Simulation summary

Within ωB97M-V/SMD//B3LYP-D4 with 12 explicit outer waters, the aqueous equilibrium [Sn(H2O)5]²⁺ + NH3 ⇌ [Sn(NH3)(H2O)4]²⁺ + H2O (remark: this method missed its lab check; the method's mean absolute error on like measurements is 2.5 log units) is found to have a common logarithm of the equilibrium binding constant at 25 °C of 2.5 and a standard reaction Gibbs energy at 25 °C of -14.6 kJ mol⁻¹.
Within optB86b-vdW on r²SCAN geometries, Co diffusion by exchange with a vacancy in AlIr (Pm-3m, No. 221) (substitutional on the Al site, paired with V_Al) (remark: not checked against measurements; activation energies built on it missed their lab check) is found to have a barrier to long-range 3D migration of 2.68 eV and a maximum saddle-point energy of the dopant-moving jumps, with the lowest dopant–vacancy pair as zero of 2.68 eV.
An O atom (bonded to 1 H at 0.97 Å, 2 Hf at 2.16 to 2.27 Å and 1 Zn at 2.19 Å; bonded to the added H; 1.0 Å into the amorphous HfO2 from the interface) at an O vacancy with added 2 H (charge +4; 0.7 Å into the amorphous HfO2 from the interface) in a stack of a-HfO2-coated a-In3GaZn2O8 was studied in PBEsol ΔSCF on HSE06 geometries (remark: atoms' shifts narrowly missed their lab check; one small model of the interface; includes a wider rearrangement of the stack; the passivant doesn't stay bonded at the defect), where its ΔBE (O 1s, same atom, with defect minus without) equals 2.61 eV, its contribution of initial-state effects to the oxygen 1s XPS shift compared with the same atom without the defect equals 1.86 eV and its screening part of the defect-induced O 1s core-level shift (same atom, with vs. without the defect) equals 0.75 eV.
SiHMe3 adsorbed on bare Ni(111) (coverage 1.20 per nm², reacted: split into SiC3H9 (on Ni) and H (on Ni), 1 Si-H bond opened) was studied in rev-vdW-DF2 (remark: the same calculation in r2SCAN+rVV10 missed its lab check; other products may be lower), where its reactive chemisorption energy, gas-phase reference (negative = exothermic) equals -1.49 eV.
A Zn atom (bonded to 4 O; 3.41 Å from the defect) at an O vacancy (charge 0; the missing O was bonded to 2 Ga and 1 Zn; nearest metals Ga at 1.4 Å, Ga at 1.6 Å, Zn at 2.3 Å, Ga at 2.8 Å and Ga at 3.2 Å) in amorphous gallium zinc oxide with an atomic Ga:Zn ratio of 5:1 was studied in LAK on r²SCAN geometries (remark: such values missed their lab check; a learned potential made the glass), where its C_Q (e²qQ/h) of ⁶⁷Zn equals 45.7 MHz.
Within PBEsol on r²SCAN geometries, interstitially incorporated Zr in amorphous Pd80Si20 (initial guess: largest voids, structure relaxed, mean across sites) (remark: not checked against measurements; a learned potential made the glass) is found to have a formation energy in the Zr-rich limit (bulk Zr reference) of -1.51 eV.
An O atom (bonded to 4 In; 3.72 Å from the defect) at interstitial H (charge -1; as a hydroxyl; nearest metals In at 2.4 Å, In at 2.7 Å, In at 2.8 Å, Ga at 2.9 Å and In at 3.4 Å) in amorphous mixed oxide of indium, gallium and zinc in the atomic proportions 10:1:1 was studied in HSE06 on r²SCAN geometries (remark: such values missed their lab check; a learned potential made the glass; the structure isn't a minimum in HSE06; it may ionize in a larger cell; metals trap two of the electrons, and in HSE06 such forms are almost never as stable as charge +1; includes a lasting rearrangement of the glass), where its ¹⁷O QCC (C_Q) equals -3.79 MHz.
An O atom (bonded to 2 In and 2 Ga; 3.83 Å from the defect) at an O vacancy (charge 0; the missing O was bonded to 2 In and 2 Ga; nearest metals In at 2.0 Å, Ga at 2.0 Å, Ga at 2.4 Å, In at 2.9 Å and In at 3.4 Å) in amorphous In-Ga oxide (In:Ga = 1:1) was studied in LAK on r²SCAN geometries (remark: such values missed their lab check; a learned potential made the glass), where its ¹⁷O QCC (C_Q) equals -3.24 MHz.
the reaction C2* → 2 C* on Ru/Si-terminated CsCl-type RuSi(110) precovered with 12.3 Si per nm² (cell cross-section 0.97 nm^2) was studied in harmonic transition-state theory on optB88-vdW//rev-vdW-DF2 (remark: the same calculation in rev-vdW-DF2 missed its lab check on clean surfaces' barriers; the surface itself rearranges; the saddle has no imaginary mode on a rigid slab), where its log10(kf/s⁻¹) at 200 °C equals -0.4, its log10(kf/s⁻¹) at 300 °C equals 2.0 and its log10(kf/s⁻¹) at 400 °C equals 3.6.
a regular Al-O bond near the interface of Al2O3-covered In0.5Ga0.5As(110) (1.8 Å into the amorphous Al2O3 from interface 1, the upper (110) face of In0.5Ga0.5As against Al2O3, total charge 0, reaction: Al-O + H2 → Al-H + H-O) was studied in r²SCAN+rVV10 (remark: one path at one site in one model; may include a change elsewhere in the stack; not checked against measurements), where its ΔEIS vs. neutral site + H2(g) equals 0.20 eV, its energy at the top of the minimum-energy path relative to the unreacted neutral site and isolated H2 equals 1.05 eV and its final-state energy relative to the isolated neutral site and gas-phase H2 equals 1.02 eV.
Within PBEsol on HSE06 geometries, a N-on-O substitution next to an As-on-Ge substitution in argutite (GeO2) (charge +1, spin 1/2, about Cs symmetry, nucleus: N with 1 As at 1.88 Å and 2 Ge at 1.93 to 1.97 Å, part of the defect and with the most spin) is found to have an isotropic part of the nitrogen-14 hyperfine tensor of 23.1 MHz, an axial part b of the ¹⁴N hyperfine interaction (A∥ = a_iso + 2b) of 35.5 MHz, a quadrupolar coupling constant CQ for nitrogen-14 of 2.00 MHz and a Voronoi atomic spin population ρ of 0.746 electrons.
An ordered monolayer of the phosphonic acid C6H7O3P (R-PO(OH)2 → RPO3H* + H*, R = phenyl, H* on a surface anion) on bare (10-10) surface of AlN was studied in rev-vdW-DF2 (remark: this kind of calculation missed its lab check; at one density or more, protons moved, so the layer isn't quite the equation's product; at one density or more, the molecules pull a cation off the surface, and may etch it), where its most favourable monolayer density in terms of energy per molecule (of 2.59, 3.24 and 4.32) equals 3.24 molecules/nm².
Within r²SCAN+rVV10//rev-vdW-DF2, COOH on EtCp-precovered Ru(10-15) (1.8 EtCp/nm²) (cell cross-section 1.69 nm^2) (remark: the same calculation in rev-vdW-DF2 missed its lab check on clean surfaces) is found to have a reaction energy to form it from the gases H2O, CH4 and H2 of 0.76 eV.
Be on C's site in 4H-SiC (P63mc) (4H polytype, charge +4, on the C site with 4 Si at 1.89 Å) was studied in DFT (r2SCAN) (remark: such values missed their lab check), where its initial-state C 1s core-level binding-energy shift relative to the perfect crystal, averaged over 3 atoms 2.3 Å from the defect center equals 2.59 eV, its initial-state C 1s core-level binding-energy shift relative to the perfect crystal, averaged over 3 atoms 3.2 Å from the defect center equals 1.74 eV and its initial-state C 1s core-level binding-energy shift relative to the perfect crystal, averaged over 2 atoms 3.9 Å from the defect center equals 1.71 eV.
Within r²SCAN on HSE06 geometries, a Ti-on-Hf substitution next to antisite Si on the Hf sublattice in hafnon (HfSiO4) (charge +1, spin 1/2, about C1 symmetry, nucleus: O with 2 Si at 1.65 to 1.72 Å, 2.68 Å from the atom with the most spin) is found to have a ¹⁷O CQ of -6.82 MHz and a Voronoi atomic spin population ρ of 0.045 electrons.
thermal ALD of Rh on Rh(111) using Rh(CH2CHCH2)3 and H2O (doses: 10 Pa for 2 s then 100 Pa for 10 s, with 5 s purges) was studied in a mean-field microkinetic model on rev-vdW-DF2 (worse than guessing on published processes) (remark: this model missed its lab check; the precursor already loosens a ligand as it lands; the model has no sink for the precursor's carbon, so any that stays limits growth; no growth of Rh, with solid C favoured; that may be false, as this functional puts deposition too far uphill), where its net per-cycle Rh growth at 200 °C equals 0.036 atoms/nm².
A vacant O site next to a Ca-on-Hf substitution in monoclinic HfO2 (on O bonded to 3 Hf at 2.08 Å on average, magnetization 0 μB per cell at charge +2 and 1 μB per cell at charge +1, not the lowest-energy form at charge +1) was studied in DD-r²SCAN + one-dimensional multiphonon theory with HSE06 coupling (remark: one charge is never the lowest (negative U); from an extrapolated curve; other routes probably dominate; such values missed their lab check badly, and real capture can be far faster), where its direct multiphonon-emission cross section for conduction-band electron capture at 300 K, q = +2 equals 7e-17 cm².
Within RPBE on rescaled r²SCAN geometries, an unsupported (0001) film with a thickness of 0.65 nm, made of Os (P6_3/mmc, No. 194) (3 atomic planes, ordered array of 7.7 F adatoms per nm² on the upper surface, at 300 K, current flow in the [1-100] direction) (remark: not checked against measurements) is found to have a G_ball/W of 9.34 G₀/nm, an area-normalized ballistic conductance of 1.11 ×10¹⁵ S/m², a Sharvin conductance per unit area relative to the bulk value of 0.991, a ratio of electrical conductivity to that of the bulk for a common constant relaxation time of 0.888 and a ballistic conductance relative to the clean film along the same crystal direction of 0.769.
Within r²SCAN+rVV10, a free-standing (001) film of 6 cation layers cut from polar orthorhombic (Pca21) Hf0.5Zr0.5O2 (polar axis c, Hf and Zr in alternate planes, with 1 × (O replaced by N on the positive face and H⁺ added on the negative face) per 26 Å² cell) (remark: not checked against measurements; sensitive to the arrangement of H) is found to have a difference in vacuum energy level, positively poled face minus negatively poled face of 1.36 eV.
Within LAK on r²SCAN+rVV10 geometries, HfS2 (P-3m1) with 2.08% Nb substitution for Hf (3.1×10²⁰ cm⁻³) (bulk layered crystal, periodic array of neutral dopants, at the undoped r2SCAN+rVV10 lattice, site symmetry 2/m, no spin-orbit coupling) (remark: not checked against measurements; another form is close in energy, and other methods may prefer it) is found to have a conduction band velocity normalized to the undoped band's at the level one electron per dopant would reach (corrected for the dopant array's band folding) of 0.98, a Bloch spectral weight of the unfolded CB where EF would lie if each dopant donated one electron of 91 %, a relative Nb weight in conduction-band states at the one-electron-per-dopant filling level of 2.8 % and a projected weight of the undoped conduction band on the atom to be replaced, at the level one electron per dopant would reach of 1.7 %.
Within rev-vdW-DF2, the band of the C-H stretch of CH2 bonded to C and Ir (mixed with the antisymmetric C-H stretch of CH3 bonded to C; the higher in wavenumber of 2 such; one mode per cell) at the reacting site after the step ZnEt* → Zn* + Et* (earlier: ZnEt2 dissociates at its bond to Et) on pristine Ir(111) (supercell cross-section 1.0 nm²) (remark: the product may have lower forms) is found to have a mean bond length ⟨r⟩ of the stretching bonds of 1.105 Å.
crystalline silicon (Fd-3m) with 3.9×10²⁰ cm⁻³ of beryllium impurities occupying 0.781% of the lattice sites (without spin-orbit coupling, periodic arrangement of neutral dopant atoms, undoped bulk r2SCAN cell dimensions) was studied in TASK on r²SCAN geometries (remark: not checked against measurements), where its hole Fermi energy measured down from the top of the valence band equals 0.243 eV and its distance of the Fermi level below the bottom of the conduction band equals 1.161 eV.
W(NtBu)2(NMe2)2 adsorbed on fluorinated rutile SnO2(110), with 4.7 terminal F and 4.7 bridging F per nm² (non-dissociative adsorption, θ = 0.58 nm⁻²) was studied in r²SCAN+rVV10 (remark: the gap nearly closes, so it's sensitive to the cell and method), where its E_ads,nl (nonlocal dispersion part of the adsorption energy) equals -0.93 eV.
SiHI2 adsorbed on Si-terminated MnP-type RhSi(011) (axes b < a < c) precovered with 4.4 PF3 per nm² (cell cross-section 1.58 nm^2) was studied in RPBE//rev-vdW-DF2 (remark: the same calculation in rev-vdW-DF2 missed its lab check on clean surfaces; an adsorbed state may be short-lived), where its shift in adsorption energy vs. the clean surface (positive if weaker) equals 2.31 eV.
Within DFT (r2SCAN), InAs (F-43m) with Sc on 1.56% of the In sites (2.8×10²⁰ cm⁻³) (periodic array of neutral dopants, at the undoped r2SCAN+rVV10 lattice, no spin-orbit coupling) (remark: not checked against measurements) is found to have an rms electron–impurity matrix element times supercell volume at momentum transfer 0.45 Å⁻¹, 1.25 eV from the band edge of 130 eV Å³.
Within r²SCAN with a full core hole, an O atom (neighbours Ga at 1.82 Å (which has 4 O), Ga at 1.88 Å (4 O), In at 2.12 Å (5 O)) in amorphous In-Ga oxide (In:Ga = 1:2) (defect-free, quenched sample 1, 1 eV broadening, energy scale calibrated to ZnO's measured peak) (remark: such values missed their lab check; a learned potential made the glass) is found to have a photon energy at which the O K-edge absorption cross section first reaches 0.25 Mb of 532.77 eV, a center of mass of the O K-edge XAS spectrum between 528 and 548 eV of 538.79 eV, an O K-edge XAS peak position (1st of 2 peaks) of 534.1 eV and an O K-edge photoabsorption peak location (no. 2 of 2) of 537.9 eV.
Within hybrid DFT (HSE06), a P-on-O substitution in monoclinic Ga2O3 (on O bonded to 3 Ga at 1.87 Å on average, magnetization 1 μB per cell at charge +2 and 0 μB per cell at charge +1, not the lowest-energy form at charge +2) (remark: one charge is never the lowest (negative U)) is found to have a (+/2+) CTL above the VBM of 1.07 eV and a (+/2+) CTL below the CBM of 3.14 eV.
Within PBEsol with a finer k-mesh on r²SCAN+rVV10 geometries, a shorted capacitor of polar (Pca21) ZrO2 (001) between Ti-ended TiN(111) electrodes (8 cation planes thick, rock-salt TiN strained to fit the film, abrupt single-domain model, polarization counted from cubic fluorite, with 1/2 O added for each outermost cation at its top interface, at the bottom electrode) (remark: the same calculation in r2SCAN+rVV10 missed its lab check; a band edge is near the Fermi level in r2SCAN+rVV10, so carriers may spill into the film; electrons in the film probably pin an interface's barrier; includes any change in the interface's bonding) is found to have a Φn(P away from electrode) − Φn(P toward electrode) of 0.53 eV.
An O atom (bonded to 1 In and 2 Ga; 3.23 Å from the defect) at an O vacancy holding one H (charge -1; as H on metal; the missing O was bonded to 2 In, 1 Ga and 1 Zn; nearest metals Ga at 2.1 Å, In at 2.1 Å, Zn at 2.5 Å, In at 2.5 Å and In at 3.6 Å) in amorphous mixed oxide of indium, gallium and zinc in the atomic proportions 3:2:1 was studied in HSE06 on r²SCAN geometries (remark: such values missed their lab check; a learned potential made the glass; metals trap two of the electrons, and in HSE06 such forms are almost never as stable as charge +1; includes a lasting rearrangement of the glass; the sign means little, as η is near 1), where its ¹⁷O QCC (C_Q) equals 4.00 MHz.
Within DD-PBE0 on r²SCAN geometries, an extra Sb atom in amorphous AlN (charge +2, Fermi level at mid-gap, mean over cells' lowest sites) (remark: not checked against measurements; a learned potential made the glass; the glass settled further in some cells) is found to have a solution energy relative to a free Sb atom of 0.56 eV.
A C atom (bonded to 2 H and C, and to Si of the surface) of intact adsorbed GaEt3 on bare β-Si3N4(0001) (coverage 0.67 per nm²) was studied in r²SCAN ΔSCF on r²SCAN+rVV10 geometries (remark: its lab check passed, but had no case like this; the surface is metastable, as it has a lower form; partly dissociated, with a bond stretched by over 18%; at best metastable, as a reacted form is lower), where its C 1s binding energy (referenced to the vacuum level of the adsorbate-free surface, calibrated to one measured line) equals 290.08 eV.
Within DD-PBE0 on HSE06 geometries, a Ti-on-Mg substitution next to a N-on-O substitution in rock-salt MgO (charge -1, spin 1, about C2 symmetry, nucleus: Ti with 1 N at 2.08 Å and 5 O at 2.19 to 2.20 Å, part of the defect and with the most spin) (remark: transition-metal guests' couplings missed their lab check; much of the isotropic part may be the PAW potential's error; the orbital term is left out, and may be large) is found to have an isotropic hyperfine parameter a for ⁴⁷Ti of 40.4 MHz.